DFT results

Compound  Space group  System  Theory  μ(K) at the transition state [μB]  Transition-state relaxation volume [Å^3]  d_min(K-Ta) at the TS [Å]  d_min(K-Al) at the TS [Å]
Ta2AlC  P6_3/mmc, no. 194  vacancy-mediated K diffusion, on the Al sublattice, in a pair with one Al vacancy  r2SCAN meta-GGA  0  13.3  2.77  3.08